Simulation summary

According to r2SCAN, VAsO$_{5}$ (space group Cc) has an electronic dielectric permittivity ε$_{el}$ (r2SCAN meta-GGA) of 3.70.

At the r²SCAN+rVV10, harmonic level, SnHg$_{2}$Cu$_{2}$Se$_{5}$ (space group C2) shows a softest optical mode frequency at the Γ point (r2SCAN, negative for an unstable mode) of 20 cm^-1, a highest q = 0 phonon frequency from the analytic part of the r2SCAN dynamical matrix of 227 cm^-1, a DFT (r2SCAN) frequency of the lowest-lying period-doubling lattice mode (imaginary taken as negative) of 16 cm^-1, a r2SCAN most negative phonon frequency (0 if no imaginary modes) of 0 cm^-1, a maximum phonon energy ħω_max (r²SCAN) of 232 cm^-1 and an average phonon frequency ⟨ω⟩ calculated with r2SCAN of 124 cm^-1.

At the r²SCAN+rVV10 level, GeNb$_{2}$O$_{7}$ (space group P$\bar{1}$) shows a net magnetization of 0.0 μB per atom.

At the r²SCAN+U level, Ge$_{3}$MoO$_{6}$ (space group Pmn2$_{1}$) shows a ΔE$_{f}$ of -1.7 eV per atom.